Computed values

BeZnCuGaS4 (space group I-4) was studied in HSE06, where its calculated energy band gap equals 3.30 eV.

Within PBEsol, RhPtAg (space group P2/m) is found to have a calculated energy band gap of 0.00 eV.

Ga2Al3As3Sb2 (space group Imm2) was studied in MS-B86bl, where its calculated energy band gap equals 0.96 eV.

Within r2SCAN+D3(BJ)-ATM, Y2Pt(001) (space group Pnma) (d_slab = 8.7 Å) is found to have a calculated energy band gap of 0.00 eV.